Simulation summary

compound & case & theory & remark & result \\
\hline
reaction NiF* → Ni* + F* on Ni-terminated δ-Ni2Si(100) (axes b < a < c) & - & optB88-vdW//rev-vdW-DF2 & the same calculation in rev-vdW-DF2 missed its lab check; the saddle is mainly another motion than the bond's breaking & activation barrier from the adsorbed reactant 0.14 eV \\
single F-for-O substitution in an amorphous oxide with cation composition In:Ga:Zn = 2:1:3 & at the oxygen site bound to zinc at 1.85 and 2.10 Å and to indium at 2.15 Å before defect formation & r²SCAN & a learned potential made the glass; not checked against measurements; one site in one model; in a larger cell the conduction band may take its electrons; includes a lasting rearrangement of the glass & transition level below conduction band (+1/-1) -1.40 eV \\